Simulation summary

Co2PdPt5 (space group I4/mmm), uniaxial [001] strain of -1.2% by PBEsol => V/N 13.9 Å³/atom
ScIrGa2 (space group Cmcm), uniaxial [010] strain of -1.5% by r2SCAN => wavenumber of the lowest-lying optical phonon at the Brillouin zone centre (negative if imaginary) 73.05 cm⁻¹
CaZn2SSe2 (space group I-4m2) by PBEsol => theoretical band gap 1.55 eV
PdGeTe (space group F-43m) by HSE06 => wavenumber of the lowest-lying optical phonon at the Brillouin zone centre (negative if imaginary) 104.5 cm⁻¹
Sc2RuP (space group Amm2) by BEEF-vdW => density of states within about 0.2 eV of the Fermi energy 0.642 states/eV per atom, average Fermi velocity 2.898 10⁵ m/s
FeNiP (space group P-62m), under +5.4% shear between [11-20] and [0001] by AM05+SOC => net spin moment 0.42 μB/atom
Hf2TiRh (space group P4/mmm) by PET-OMat-S (machine-learned potential) => wavenumber of the lowest-lying optical phonon at the Brillouin zone centre (negative if imaginary) 87.79 cm⁻¹
SrMgAgSn2 (space group I-4m2) by r2SCAN+D3(BJ)+SOC => formation energy -0.48 eV atom⁻¹
Mo3WN4 (space group P-6m2) by AM05 => theoretical band gap 0.00 eV
Cu3AgGe2S4Te2 (space group P1) by MACE-MPA-0 (machine-learned potential) => V/N 22.6 Å³/atom
Al2CTe (space group I-42d) by DD-r2SCANH => theoretical minimum direct band gap 1.632 eV
Li2ThSnSe4 (space group P2/m) by SCAN => theoretical minimum direct band gap 1.349 eV
Si5C2Ge2Sn (space group R3m) by optB88-vdW => density of states within about 0.2 eV of the Fermi energy 0.170 states/eV per atom
GaBP2 (space group P-4m2), -1.2% equibiaxial strain in (110) by PBEsol (remark: without LO-TO splitting) => top zone-centre optical mode 684 cm⁻¹
Mg2InRu3Ir3Sn3 (space group Imm2) by HISS => V/N 15.5 Å³/atom
Cs2GeCl5Br (space group I4mm) by r2SCAN (remark: doubtful) => hole effective mass (harmonic mean over directions) 1.570 m₀
Ta3W3N4 (space group P4mm) by HSE06 => density of states within about 0.2 eV of the Fermi energy 0.204 states/eV per atom
YbNi4Cd (space group F-43m), -2% equibiaxial strain in (111) by SevenNet-0 (machine-learned potential) (remark: without LO-TO splitting) => top zone-centre optical mode 287 cm⁻¹
BeCdO2 (space group I-42d) by r2SCAN => unit-cell edge length a 4.648 Å, c-axis lattice parameter 7.668 Å, ρ 6.152 g cm⁻³, mean nearest-neighbor separation 1.799 Å, shortest O–neighbor distance in the first coordination shell 1.661 Å, longest O bond length in the first coordination shell 1.661 Å
CaAu5 (space group F-43m) by PBEsol => electron-phonon resistivity at 300 K 24.8 uOhm cm
zinc-blende boron nitride, uniaxial [111] strain of +1.2% by LDA => strain-induced change in total energy 2.583 meV atom⁻¹, uniaxial stress (+ tensile, − compressive) 11.87 GPa
Cs3YNb2O8 (space group P-3m1) by DD-r2SCANH => theoretical band gap 7.68 eV
VPtAl2 (space group P4/mmm) by PBEsol => C13 143.2 GPa, C33 229.2 GPa, C44 109.6 GPa, direction-averaged Drude plasma frequency 4.307 eV, in-plane Drude plasma frequency 4.497 eV, c-axis unscreened plasma energy 3.897 eV
VCr2Rh9 (space group P-3m1) by PBEsol => net spin moment 0.21 μB/atom